DFT results

At the ωB97X-D3(BJ) level, the gas-phase reaction of WOF4 with CH3C(O)OH giving WO(CH3C(O)O)F3 and HF shows a newly formed W–O bond distance in product 1 of 2.02 Å, a Mayer bond index for the W-O bond formed in the first product of 1.10, a charge on W in the first product from Hirshfeld population analysis of 0.92 e, a H–F internuclear separation for the new bond in the second-listed product of 0.93 Å and a second-product Mayer bond order for the newly created H–F bond of 0.97.